Calculated properties

| Compound | Symmetry | System | Method | Result |
|---|---|---|---|---|
| CuAl2-type Ta2Ni | I4/mcm | Li substituting for Ni, 25% Li | AM05+SOC | density of states within about 0.4 eV of the Fermi level 0.986 states/eV per atom |
| G-phase Al12Mn | - | substitutional Li impurity at the Mn site, 1 out of 4 | PET-OMat-S (machine-learned potential) | substitution energy 1.7 eV |
| orthorhombic MoSSe3W | Pmc21, No. 26 | - | MACE-MPA-0+D3(BJ) (machine-learned potential) | formation energy -0.7 eV per atom |
| CaAl2S2Se2 | Cccm | neutral Al interstitial, 56-atom cell | r2SCAN+rVV10 | net spin moment of the cell 1 μB; largest spin moment on one atom 0.329 μB |